Task: estimate the Boltzmann equation in r2SCAN result for scheelite rubidium perrhenate.
Answer: r2SCAN BTE mode-averaged phonon linewidth normalized by frequency at 300 K 10.98 %

Task: estimate the Boltzmann equation in r2SCAN+rVV10 result for Pb4SnTeS4 (R3m).
Answer: r2SCAN BTE mode-averaged phonon linewidth normalized by frequency at 300 K 12.20 %

Q: What does Boltzmann equation in r2SCAN+rVV10 give for SrAg2Se2 (P-3m1)?
A: The r2SCAN BTE mode-averaged phonon linewidth normalized by frequency at 300 K is 11.00 %.

Q: What does Boltzmann equation in r2SCAN give for GaGd₃O₆ (R3̄, no. 148) (temperature: 300)?
A: The r2SCAN BTE mode-averaged phonon linewidth normalized by frequency at 300 K is 2.80 % and the proportion of κ_L due to wave-like phonon tunnelling at 300 K (Boltzmann equation, r2SCAN) is 8.00 %.

Q: What does Boltzmann equation in r2SCAN give for In3O4 (Fd-3m)?
A: The r2SCAN BTE mode-averaged phonon linewidth normalized by frequency at 300 K is 14.75 %.

Task: estimate the Boltzmann equation in r2SCAN result for kesterite-type copper zinc tin selenide (temperature: 300).
Answer: r2SCAN BTE mode-averaged phonon linewidth normalized by frequency at 300 K 2.54 % and proportion of κ_L due to wave-like phonon tunnelling at 300 K (Boltzmann equation, r2SCAN) 1.87 %

Q: What does Boltzmann equation in r2SCAN give for Cu₃NaS₃ (R3̄, no. 148)?
A: The r2SCAN BTE mode-averaged phonon linewidth normalized by frequency at 300 K is 9.07 %.

Q: What does Boltzmann equation in r2SCAN give for pyrochlore yttrium dititanate (Fd3̄m, no. 227)?
A: The r2SCAN BTE mode-averaged phonon linewidth normalized by frequency at 300 K is 17.77 %.

Q: What does Boltzmann equation in r2SCAN+rVV10 give for alpha-nitrate of potash (Pnma, no. 62)?
A: The r2SCAN BTE mode-averaged phonon linewidth normalized by frequency at 300 K is 23.79 %.

Task: estimate the Boltzmann equation in r2SCAN result for LiYS2 (R-3m) (temperature: 300).
Answer: r2SCAN BTE mode-averaged phonon linewidth normalized by frequency at 300 K 12.30 %

Task: estimate the Boltzmann equation in r2SCAN+rVV10 result for SnPbTeSe (R3m, no. 160).
Answer: r2SCAN BTE mode-averaged phonon linewidth normalized by frequency at 300 K 10.14 %

Task: estimate the Boltzmann equation in r2SCAN result for CdAg₂SiSe₃S (Cm, no. 8).
Answer: r2SCAN BTE mode-averaged phonon linewidth normalized by frequency at 300 K 8.39 %